Calculations on a nanosheet of PtMoTe₄ with BLYP (remark: doubtful) yield a vacuum work function of 4.08 eV.
With PBEsol, we obtain for Ba₂CaMoO₆ (I4/m, No. 87) a low-frequency dielectric constant of 30.6.
Calculations on Sr₂TiSnO₆ (I4/m, No. 87) (uniaxial strain ε = +1.6% along [001]) with PBEsol yield a calculated smallest valence-to-conduction band gap at the same k-point of 3.015 eV.
With PBE, we obtain for a nanosheet of LuLaTe₆ (in-plane εxx = εyy = +0.75%) a calculated bandgap energy of 0.00 eV.
With PW91, we obtain for a nanosheet of molybdenum ditelluride (MoTe₂) (in-plane εxx = εyy = +1.5%) an E(ε) − E(0) of 4.895 meV atom⁻¹ and an average in-plane stress (tensile positive) of 1.454 N/m.
With LDA, we obtain for VNi₃ (I4/mmm, No. 139) (fixed VPd₃ cell) an electronic density of states near the Fermi level (within about 0.2 eV) of 0.977 states/eV per atom, an avg. Fermi velocity vF of 2.063 10⁵ m/s and a highest spin moment of any atom of 0.000 μB.
Calculations on TaNbTi2Si4 (Pmmm) (at 2.5 GPa) with PET-OMAD-S (machine-learned potential) yield a volume per atom of 14.7 Å3/atom.
Calculations on SnSi6C (Cm) with GFN1-xTB (tight binding) (remark: without LO-TO splitting) yield an ω_max(Γ) of 620 cm-1.